{"formula": "Mo7CrN8", "sg": "Cm", "case": "-0.5% biaxial strain in the (001) plane", "xc": "PET-OMat-S (machine-learned potential)", "average volume per atom [A^3/atom]": 9.8}
{"formula": "NbAl", "sg": "#166", "xc": "DFT (LDA)", "DOS near E_F (about ±0.2 eV) [states/eV per atom]": 0.685, "mean Fermi velocity ⟨v_F⟩ [10⁵ m/s]": 5.048}
{"formula": "zincblende GeC", "case": "under biaxial strain of -2.25% in the (110) plane", "xc": "WC", "average volume per atom [A^3/atom]": 11.7}
{"formula": "monoclinic Cr3Se4", "sg": "#12", "case": "+1.6% uniaxial deformation along [010]", "observed": "unstrained Cr3Se4 (C2/m): ordered moment 4 μB (for Cr, 4.2 K, Cr I site)", "xc": "DFT (LDA)", "DOS near E_F (about ±0.2 eV) [states/eV per atom]": 0.333, "spin polarisation in the vicinity of the Fermi level [%]": 90.17, "largest atomic spin magnetic moment [Bohr magnetons]": 3.736}
{"formula": "PbGeSTe", "sg": "R3m", "xc": "PET-OMat-S (machine-learned potential)", "average volume per atom [A^3/atom]": 28.2}
{"formula": "Ti2TaNi2PdGe3", "sg": "#38", "xc": "DFT-PBE", "remark": "doubtful: the average over energy may be far from the value at the Fermi level itself, and can even change the other way", "DOS near E_F (about ±0.2 eV) [states/eV per atom]": 0.528}
{"formula": "Ni5Au3", "sg": "#139", "case": "under biaxial strain of -3% in the (110) plane", "xc": "DFT-r2SCAN", "net magnetic moment μ [Bohr magnetons per atom]": 0.39}
{"formula": "YScInN3", "sg": "#156", "xc": "DFT-PBE", "computed lowest direct band-gap energy E_dir [eV]": 2.042}
{"formula": "Mg3Zn3S5Se", "sg": "#156", "xc": "PET-OMat-S (machine-learned potential)", "Hill shear modulus [GPa]": 23.52, "E_Hill [GPa]": 62.22, "elastic stiffness c11 [GPa]": 93.22, "elastic stiffness c12 [GPa]": 45.24, "elastic stiffness c13 [GPa]": 36.24, "elastic stiffness c33 [GPa]": 104.4}
{"formula": "Pt4Pd2GeSi2", "sg": "#71", "xc": "DFT-PBEsol", "ΔH_f [eV per atom]": -0.64}
{"formula": "W2S3Se", "case": "sheet", "xc": "DFT-HSE06", "remark": "doubtful", "electron affinity [eV]": 3.71}
{"formula": "AsSbSe3", "case": "2D form", "xc": "DFT-PBE", "remark": "doubtful", "ionization potential (IP) [eV]": 5.05}
{"formula": "Cd2Os2O7", "sg": "Fd-3m", "xc": "DFT-r2SCAN", "DOS near E_F (about ±0.4 eV) [states/eV per atom]": 0.545}
{"formula": "TiAl", "sg": "#129", "case": "uniaxial ε_[100] = -1.5%, ε_⊥ = 0", "xc": "DFT-PBEsol", "remark": "without LO-TO splitting", "highest-frequency Γ mode without LO–TO splitting [cm^-1]": 288}
{"formula": "In2GaAlP4", "sg": "#160", "xc": "DFT (LDA)", "ΔH_f [eV per atom]": -0.32}
{"formula": "Co4NiGe10", "sg": "#139", "xc": "SevenNet-l3i5 (machine-learned potential)", "Hill shear modulus [GPa]": 21.16, "E_Hill [GPa]": 59.84, "elastic stiffness c11 [GPa]": 147.6, "elastic stiffness c12 [GPa]": 95.02, "elastic stiffness c13 [GPa]": 105.1, "elastic stiffness c33 [GPa]": 139.5}